Calculated properties

We ran PET-OMAD-S (machine-learned potential) on hexagonal Ga<sub>3</sub>V<sub>3</sub>N<sub>8</sub> (gallium vanadium nitride) in P-6 and found that its lowest zone-centre optic mode frequency (negative when imaginary) is -37.92 1/cm. We ran PET-OMAD-S (machine-learned potential) on rhombohedral CdSnPBi in R3m and found that its lowest zone-centre optic mode frequency (negative when imaginary) is 36.16 1/cm.